Computed values

A Ge-for-B substitution in ν-SmBO3 (on the 2i (0.02, 0.79, 0.24) site) was studied in r²SCAN with HSE06 band edges (remark: further charges may be stable), where its zero-phonon transition energy for hole capture by the q = 0 defect equals 3.63 eV, its Franck–Condon relaxation energy on hole trapping by the 0 charge state equals 2.27 eV, its mean energy of the phonons coupled to hole capture by a centre of charge 0 equals 41 meV, its Huang–Rhys factor (lower bound) for hole capture in the 0 charge state equals 54.9, its classical nonradiative hole-trapping barrier (defect charge 0 before capture) equals 0.21 eV and its PL peak position for radiative hole capture by the 0 charge state equals 1.36 eV.
Within r²SCAN with HSE06 band edges, a S-for-O substitution in Li2Mg2P3O9N [#198] (12b position, fractional coordinates 0.01, 0.89, 0.21) (remark: further charges may be stable) is found to have a zero-phonon line energy E_ZPL for capture of an electron by the defect with charge +1 of 5.82 eV, an E_rel (e⁻ capture at q = +1) of 1.20 eV, an average vibrational quantum for electron capture by a centre of charge +1 of 75 meV, a lower bound on the electron–phonon coupling strength (Huang–Rhys S) for electron capture at defect charge +1 of 15.9, a classical ΔEb for nonradiative electron capture at charge +1 of 4.42 eV and a luminescence band maximum for radiative capture of an electron by the defect with charge +1 of 4.61 eV.